DFT-PBEsol gives monoclinic AlAu$_{2}$CuTe$_{4}$ [No. 5] a density of electronic states g(E) within roughly 0.4 eV on either side of the Fermi level of 0.530 states/eV per atom and a configurational energy (I-42m ordering taken as zero) of 5.205 meV/atom. PET-OMat-S (machine-learned potential) predicts that tetragonal MoNb$_{8}$ [No. 139] (remark: without LO-TO splitting) has a highest optical phonon frequency at Γ of 192 cm⁻¹. DFT-HSE06 predicts that ZnNi5 [P6/mmm] (remark: doubtful: it includes the strain energy of another functional's geometry) has a ΔE$_{f}$ of 0.12 eV atom⁻¹. PBEsol+SOC gives hexagonal DySiZn [No. 187] a computed bandgap energy of 0.00 eV. DFT-r2SCAN predicts that Ba2CuP2 [Cmc21] has a density of electronic states g(E) within roughly 0.2 eV on either side of the Fermi level of 0.595 states/eV per atom. DFT-PBEsol predicts that cubic BaKP [No. 216] has a bulk modulus of 26 GPa. MS-B86bl gives Ti6RuTeSe [P-62c] (remark: doubtful: it includes the strain energy of another functional's geometry) a configurational energy (P-6 ordering taken as zero) of 17.85 meV/atom. r2SCAN+rVV10 gives rhombohedral NbSn [No. 166] a density of electronic states g(E) within roughly 0.2 eV on either side of the Fermi level of 0.728 states/eV per atom and an average electron speed at the Fermi level of 5.297 10⁵ m/s. PET-OMat-S (machine-learned potential) predicts that rhombohedral AgNiRh$_{5}$ [No. 160] has a mean atomic volume of 14.1 Å3/atom. PBEsol+DMFT gives tetragonal AlGe$_{4}$Ni$_{3}$Y$_{2}$ [No. 115] a long-time d-shell moment in the paramagnet (maximum over sites) of 0.038 Bohr magnetons, a max. instantaneous d moment of 0.996 Bohr magnetons and a mass enhancement factor of 1.129. DFT-r2SCAN predicts that UCo4Sn [F-43m] has a mean atomic volume of 13.6 Å3/atom. optB88-vdW gives orthorhombic O$_{4}$Pb$_{3}$ [No. 55] a CBM effective mass of 0.62 m_0. DFT-r2SCAN gives monoclinic LaO$_{6}$Pb$_{2}$Ta [No. 12] a CBM effective mass of 0.38 m_0. rev-vdW-DF2 predicts that monoclinic O$_{4}$Sn$_{3}$ [No. 14] (+0.75% uniaxial deformation along [001]) has a CBM effective mass of 0.59 m_0. DFT-r2SCAN predicts that monoclinic In$_{6}$N$_{2}$P$_{3}$Sb [No. 6] ((010) in-plane biaxial strain of +1%, no out-of-plane cell relaxation) has a density of electronic states g(E) within roughly 0.4 eV on either side of the Fermi level of 0.090 states/eV per atom, an E$_{strain}$ of 2.238 meV/atom and an average in-plane normal stress (+ tensile, − compressive) of 1.690 GPa. DFT-PBEsol gives Mn2Pt3Pd3 [P1] (on the lattice of Mn2Pt3Ni3) a magnetization M of 0.00 μB/atom. DFT-r2SCAN gives rhombohedral AgIn$_{2}$Zn [No. 166] (biaxially strained by +2.4% in the (0001) plane) a mean atomic volume of 21.2 Å3/atom. HSE06+D3(BJ) gives trigonal Pt$_{3}$S$_{3}$Se$_{2}$Te [No. 156] (biaxially strained by -3% in the (0001) plane) (remark: doubtful) a computed bandgap energy of 0.39 eV. rev-vdW-DF2 gives trigonal Pt$_{2}$S$_{2}$Se$_{4}$Sn [No. 156] a density of electronic states g(E) within roughly 0.2 eV on either side of the Fermi level of 0.148 states/eV per atom. DFT-HSE06 predicts that trigonal Fe$_{6}$Ni$_{2}$Pt [No. 164] has a mean atomic volume of 12.8 Å3/atom. DFT-PBEsol predicts that tetragonal MoNi$_{2}$Rh [No. 123] has a mean atomic volume of 12.3 Å3/atom. DD-r2SCANH gives Al2Se3 [I41md] a computed minimum direct band gap of 4.190 eV. Experiment gives Al2Se3 (defect wurtzite, P63mc) a band gap of 3.1 eV (300 K). r2SCAN+rVV10 predicts that trigonal C$_{4}$NbSiTa$_{2}$ [No. 156] (remark: doubtful: it includes the strain energy of another functional's geometry) has a ΔE$_{f}$ of -0.07 eV atom⁻¹. PET-OMat-S (machine-learned potential) predicts that trigonal Al$_{2}$CoCuNi [No. 156] has a bulk modulus of 136 GPa.